Compound & System & Functional & Remark & E$_{slab}$+ads − E$_{slab}$ − E$_{ads}$,free [eV] \\
\hline
AsH$_{3}$ on bare low-quartz SiO$_{2}$(0001) with siloxane bridges & adsorbed as the whole molecule, 0.70 per square nanometre & HSE06-D3//r2SCAN+rVV10 & not checked against measurements & -0.26 \\